Calculated properties

Pb2Zn3S3Te2 in R3m was studied in SG4, where its average DOS within approximately ±0.2 eV of the Fermi level equals 0.163 states/eV per atom.